{"formula": "BiSc3O6", "sg": "R-3", "xc": "r2SCAN+rVV10", "calculated band-gap energy [eV]": 3.5}
{"formula": "CsVSe2", "sg": "I-42d", "xc": "hybrid DFT (HSE06)", "calculated band-gap energy [eV]": 1.1}
{"formula": "ScCoPdSn", "sg": "P4/nmm", "xc": "DFT-PBEsol", "highest magnetic moment on any atom [μ_B]": 0.92, "magnetisation μ_0M [T]": 0.00, "magnitude of the spin polarisation P at the Fermi energy [%]": 0.00, "FM stabilisation energy against the most favourable competing order [meV per magnetic atom]": -15}
{"formula": "RbCaScS3", "sg": "P21/m", "xc": "r2SCAN+rVV10", "formation energy [eV/atom]": -2.1}